Calculated properties

r2SCAN meta-GGA predicts that KTaO3 in Pm-3m (cubic perovskite structure, in tension along [100], other stresses relaxed) (remark: past the first instability in r2SCAN) has a shortest Ta-O distance (among the unstrained crystal's neighbours, at the highest stress) of 1.95 Å, a longest Ta-O distance (among the unstrained crystal's neighbours, at the highest stress) of 2.44 Å, a shortest K-O distance (among the unstrained crystal's neighbours, at the highest stress) of 2.76 Å and a longest K-O distance (among the unstrained crystal's neighbours, at the highest stress) of 3.13 Å.